{"compound": "Al1 As8 Ga7", "space_group": "F-43m", "system": "P substitutional on Al (P_{Al}), an ordered alloy", "method": "DFT-r2SCAN", "shortest P–As separation, defect charge 0 [Å]": 2.44, "magnitude of the P displacement from its lattice site for defect charge 0 [Å]": 0.17}